{"compound": "Rb₂GeSe₃", "space_group": "C2/m", "method": "r²SCAN", "electronic permittivity by r2SCAN": 3.97}
{"compound": "BaZnS₂", "space_group": "Pnma", "method": "r²SCAN", "electronic permittivity by r2SCAN": 5.25}
{"compound": "BaSi₂O₅", "space_group": "Cmce", "method": "r²SCAN", "electronic permittivity by r2SCAN": 3.33}
{"compound": "Ca₂GeO₄", "space_group": "Pnma", "method": "r²SCAN", "electronic permittivity by r2SCAN": 2.99}